DFT results

Crystal  Symmetry  measured  Method  Result
tetragonal KHF₂  -  formation enthalpy = -219.98 kcal/mol (298 K)  HSE06  formation energy -2.35 eV/atom
zircon-type GdVO₄  -  -  r²SCAN  isotropic shear modulus 48.6 GPa; isotropic Young's modulus 130 GPa; isotropic Poisson's ratio 0.338; elastic constant C11 241 GPa; elastic constant C12 45.6 GPa; elastic constant C13 85.6 GPa
Na₃Sn₂ClF₆  R3̄c, #167  -  LDA  volume 15.4 Å³/atom
Rh2FeSn  I4/mmm  saturation moment per atom = 0.925 μB (tetragonally distorted Heusler, 4.2 K)  r2SCANh  magnetic moment 1.06 μB/atom